DFT results

Formula; Symmetry; Case; Method; Remark; Result; expt.
NiAs-type nickel(II) sulfide; -; -; DFT-PBE; -; "lattice parameter a 3.451 angstrom; c 5.190 angstrom; calculated density 5.631 g/cm^3; average distance from each atom to its closest neighbor 2.378 angstrom"; a = 9.616 Å (hexagonal), density = 5.5 g/cm³ (NiAs type)
SnGeSi2O8; C2/m; -; HSE06@PBE; -; theoretical bandgap energy 4.51 eV; -
BaCaSn2O6; P4/mmm; -; DFT-PBEsol; doubtful: it includes the strain energy of another functional's geometry; E_f -2.27 eV/atom; -
KRhIn; F-43m; -; SevenNet-0 (machine-learned potential); -; "G_VRH 17.92 GPa; VRH Young's modulus 46.99 GPa; c11 80.89 GPa; c12 21.84 GPa; c44 12.67 GPa; ν_H 0.311"; -
ScGaAl2N4; Pm; -; DFT-PBEsol; -; effective mass of electrons 0.31 mₑ; -
TaSbO5; Cmcm; at a pressure of 1.5 GPa; HSE06@PBE; -; theoretical bandgap energy 2.90 eV; -
HfVS4; -; atomically thin sheet; r2SCAN+rVV10; -; magnetic moment 0.17 μB/atom; -
Li2AgAl; F-43m; -; DFT-PBE; -; E_f -0.26 eV/atom; -